[r2SCAN+rVV10] CsKBr2 (Fm-3m, #225): magnetic moment = 0.0 μ_B/atom